Calculated properties

[GGA-PBEsol] NiAl (#221), randomly distributed Sn_Al substitutional defects, concentration 50% on the aluminum sublattice, 25.0 per 100 sites overall (remark: the lattice partly rebuilt itself on relaxing; a cell changed shape, which a film might not allow): typical nearest-neighbour Al–Al separation = 2.82 angstrom, typical interatomic distance from aluminum to the closest tin atom = 2.92 angstrom, typical interatomic distance from aluminum to the closest nickel atom = 2.42 angstrom, typical nearest-neighbour Sn–Sn separation = 3.08 angstrom, typical interatomic distance from tin to the closest nickel atom = 2.55 angstrom, typical nearest-neighbour Ni–Ni separation = 2.72 angstrom